* In2TeS4 (space group C2/m), -0.75% biaxial strain in the (001) plane: HSE06+D3 longest S bond length in the first coordination shell 2.560 angstrom
* Pd2Na (space group Fd-3m, No. 227): HSE06 theoretical band-gap energy 0.0 eV
* VHf2Si2Ge (space group Cmmm, No. 65): LDA (remark: doubtful: it includes the strain energy of another functional's geometry) formation enthalpy -0.4 eV per atom
* Ga2Ba2O5 (space group Imma, No. 74): PBEsol formation enthalpy -2.3 eV per atom
* SnPd2Ni (space group P4/mmm, No. 123): PBEsol volume 15 Å³/atom
* Ru3Zr2Hf (space group P4/mmm, No. 123): AM05 volume 17 Å³/atom
* TiAuAgLi2S4 (space group I222, No. 23): r2SCAN unit cell dimension a 5.818 angstrom, unit cell dimension b 5.961 angstrom, unit cell dimension c 10.80 angstrom, mass density 4.386 g/cm3, mean NN distance 2.392 angstrom
* Ca4Ba2Se5S (space group C2, No. 5): PBEsol theoretical band-gap energy 1.8 eV
* ordered Hf0.5Zr0.5PtSe2Te2 (space group Cm, No. 8): SCAN+rVV10 formation enthalpy -0.8 eV per atom
* ordered Sn0.5Ge0.5 (space group P4/nmm, No. 129): PBEsol unit cell dimension a 3.363 angstrom, unit cell dimension c 7.903 angstrom, mass density 7.111 g/cm3, mean NN distance 2.958 angstrom
* ordered Si0.5Sn0.5 (space group P3m1, No. 156): GFN1-xTB (tight binding) wavenumber of the lowest-lying optical phonon at the Brillouin zone centre (negative if imaginary) 28.77 1/cm
* MgSe (space group R3m, No. 160), under uniaxial strain of -1.6% in the [1-100] direction: r2SCAN (remark: doubtful: differences from other cells or methods may come from unequal k-meshes, smearings or other settings; without LO-TO splitting) highest-frequency Γ mode without LO–TO splitting 315 1/cm
* AuAsTe (space group Cm, No. 8): r2SCAN+D3(BJ) unit cell dimension a 7.909 angstrom, unit cell dimension b 6.199 angstrom, unit cell dimension c 6.311 angstrom, mass density 9.056 g/cm3, mean NN distance 2.573 angstrom, β (conventional cell) 108.7 deg
* FrK2F3 (space group P-3m1), +1.2% uniaxial strain along [0001]: SG4 strain energy per atom 0.187 meV/atom, axial stress under uniaxial loading (tensile positive) 0.362 GPa
* Hg3SSe2 (space group I-4m2), on the lattice of Cd3SSe2: HSE06 theoretical band-gap energy 0.0 eV
* RhPt3 (space group P4/mmm): LDA theoretical band-gap energy 0.0 eV
* AlPt2Sc3 (space group Immm, No. 71), -3% biaxial strain in (001), no Poisson relaxation: HSE06 density of states within about 0.2 eV of the Fermi energy 0.437 states/eV per atom, strain energy per atom 28.79 meV/atom, ⟨σ_∥⟩ (tension positive) -8.808 GPa
* RuSrSi3 (space group I4mm, No. 107), keeping the SrRuGe3 lattice: r2SCAN (ρλ)_c 18.05 10⁻¹⁶ Ω m²
* ordered Mg0.25Hg0.75Te (space group Amm2, No. 38): BEEF-vdW volume 37 Å³/atom
* ScWN3 (space group P21/m): r2SCAN (remark: without LO-TO splitting) highest-frequency Γ mode without LO–TO splitting 971 1/cm
* AuScGe (space group F-43m, No. 216): LDA theoretical band-gap energy 0.3 eV
* PdAuY2 (space group Fm-3m, No. 225): optB88-vdW density of states within about 0.2 eV of the Fermi energy 0.710 states/eV per atom, mean magnitude of the group velocity on the Fermi surface 5.351 10⁵ m/s
* Cu2InYTe4 (space group P2/m, No. 10): PBEsol (remark: without LO-TO splitting) highest-frequency Γ mode without LO–TO splitting 181 1/cm
* SnGeSi (space group P-3m1, No. 164): MACE-MPA-0 (machine-learned potential) (remark: without LO-TO splitting) highest-frequency Γ mode without LO–TO splitting 361 1/cm